Simulation summary

crystalline Mn(C<sub>5</sub>H<sub>5</sub>)(CO)<sub>3</sub>, P21/c phase, molecular solid, 4 formula units in each primitive cell; rev-vdW-DF2 (remark: this method missed its lab check on differences between like compounds; melting and decomposition are ignored; this method overstates metal-organics' vapor pressures, on average over tenfold; a very soft mode may overstate the entropy and pressure; this functional's sublimation energies depend on the pseudopotentials); decadic logarithm of the saturation pressure p<sub>sat</sub> in Pa at 0 °C: 0.3; decadic logarithm of the saturation pressure p<sub>sat</sub> in Pa at 25 °C: 1.5; decadic logarithm of the saturation pressure p<sub>sat</sub> in Pa at 50 °C: 2.5; decadic logarithm of the saturation pressure p<sub>sat</sub> in Pa at 100 °C: 4.2; T<sub>sub</sub>(P<sub>vap</sub> = 1 Torr): 312 K
subsurface interstitial C under the Al/Co-terminated CoAl(110) surface, 1.5 C atoms/nm², most stable site 2.15 to 4.3 Å deep; rev-vdW-DF2 (remark: a whole plane shifted sideways, so it may depend on the slab's size); C height above the topmost atoms of the clean surface: -3.03 angstrom; d<sub>min</sub>(C–Co): 1.88 angstrom; d<sub>min</sub>(C–Al): 1.90 angstrom; Bader charge of the carbon atom: -1.65 e
a-HfSiO<sub>4</sub>, one H2 molecule, at the migration bottleneck of one glass model, inside a ring with 3 Hf, 4 Si and 7 O members, centred 1.95 Å from the nearest atom before gas insertion, tightest contact 2.09 Å from guest H to host O; PBE0-D3(BJ) on r²SCAN+rVV10 geometries (remark: not checked against measurements; a learned potential made the glass); permeation barrier (highest point on the lowest-barrier path through the glass, relative to the free gas): 0.67 eV; diffusion energy barrier ΔE<sub>diff</sub> (top of the easiest pathway through the glass, with the lowest-energy site as zero): 0.97 eV
amorphous Al<sub>2</sub>O<sub>3</sub> surface bearing 7.2 OH groups per nm², reaction MoCl5 → MoCl4* + Cl* at a full inhibitor layer of methanesulfonic acid (bound by MeSO3H + OH* → CH3SO3* + H2O; 3.6 per nm²), less one molecule per cell,, at a gas pressure of 10 Pa, in a 1.11 nm² simulation cell; transition-state theory on HSE06-D3(BJ)//r²SCAN+rVV10 (remark: not checked against measurements; an unconfirmed saddle; one patch of a glass that a learned potential made; the product can fall back, so it assumes a further step that takes 1 s; the slab has a lower form; with estimated vibrations); common logarithm of the net per-site reaction rate in s⁻¹ at 250 °C, competition from other reactions ignored: 2.5; common logarithm of the net per-site reaction rate in s⁻¹ at 400 °C, competition from other reactions ignored: -1.1; common logarithm of the net per-site reaction rate in s⁻¹ at 550 °C, competition from other reactions ignored: -3.4